At the PET-OMat-S (machine-learned potential) level, NaAlSi (P4/nmm) (+1% biaxial strain in the (001) plane) (remark: without LO-TO splitting) shows an ω_max(Γ) of 369 cm^-1. According to PBEsol, Ni2Co3Nb (P4/mmm, tetragonal) (remark: without LO-TO splitting) has an ω_max(Γ) of 262 cm^-1. According to PET-OMAD-S (machine-learned potential), Zn4Pb3CdSe8 (P3m1, trigonal) (remark: without LO-TO splitting) has an ω_max(Γ) of 216 cm^-1. According to GFN1-xTB (tight binding), SnCu7 (Fm-3m, cubic) (remark: without LO-TO splitting) has an ω_max(Γ) of 215 cm^-1. At the r2SCAN level, IrLiRbF6 (P312, trigonal) (remark: without LO-TO splitting) shows an ω_max(Γ) of 607 cm^-1. At the PBEsol level, LiH3N3C3Se3Cl (R3m, rhombohedral) (remark: without LO-TO splitting) shows an ω_max(Γ) of 3293 cm^-1. At the PBEsol level, Mg2RhAl (P63/mmc) (remark: without LO-TO splitting) shows an ω_max(Γ) of 345 cm^-1. At the r2SCAN level, Co2O3 (Ia-3, cubic) (lattice fixed to that of Mn2O3) (remark: without LO-TO splitting) shows an ω_max(Γ) of 553 cm^-1. At the PET-MAD-S 1.6+D3(BJ) (machine-learned potential) level, C22H14N2 (P2_1/c, monoclinic) (remark: without LO-TO splitting) shows an ω_max(Γ) of 3569 cm^-1. According to HSE06+D3(BJ), C24H22N2O4 (P-1, triclinic) (remark: without LO-TO splitting) has an ω_max(Γ) of 3265 cm^-1. According to SevenNet-l3i5+D3(BJ) (machine-learned potential), HfCd4SiO8 (P2/m, monoclinic) (remark: without LO-TO splitting) has an ω_max(Γ) of 764 cm^-1. At the PET-OMAD-S (machine-learned potential) level, Zn4HgSeTe4 (I4mm) (remark: without LO-TO splitting) shows an ω_max(Γ) of 208 cm^-1. According to SevenNet-0 (machine-learned potential), Ni3Ir (C2/m, monoclinic) (remark: without LO-TO splitting) has an ω_max(Γ) of 266 cm^-1. According to SevenNet-0 (machine-learned potential), ZrC12 (Fm-3m, cubic) (remark: without LO-TO splitting) has an ω_max(Γ) of 1422 cm^-1. According to MACE-MPA-0 (machine-learned potential), FeScBC (P4/nmm, tetragonal) (remark: without LO-TO splitting) has an ω_max(Γ) of 1017 cm^-1. According to PBEsol, IrTiGe (P-6m2, hexagonal) (remark: without LO-TO splitting) has an ω_max(Γ) of 264 cm^-1.